GGA-PBE predicts that orthorhombic RbLiTa2O6 [Pmm2] has a mean atomic volume of 13.0 A^3/atom.
GGA-PBEsol gives monoclinic Y2ScGaN4 [P2/m] a polycrystalline transverse sound velocity of 4.131 km s⁻¹ and a θD from the mean sound velocity of 591.1 K.
PET-MAD-S 1.6 (machine-learned potential) gives tetragonal ThPt2Si2 [I4/mmm] (-3.6% biaxial strain parallel to (100), zero out-of-plane strain) an energy difference ΔE with respect to the unstrained lattice of 60.31 meV atom⁻¹ and a mean in-plane stress (negative in compression) of -16.87 GPa.
GGA-PBEsol predicts that tetragonal Li3Zn [I4/mmm] (remark: without LO-TO splitting) has a highest optical phonon frequency at Γ of 402 cm-1.